Pb2GeBr6 (#162), 2D sheet, 2 monolayers by r²SCAN+rVV10 -> ionization energy 6.75 eV
Ta3O7F (#65), (0 1 0) surface, 10.7 Å thick film by r²SCAN -> ionization energy 5.81 eV
KZnP (P63/mmc), (11-20) surface, 4.0 Å film by HSE -> ionization energy 3.20 eV
TiSiO4 (P63mc), (10-10) surface, 4.8 Å film by r²SCAN -> ionization energy 6.45 eV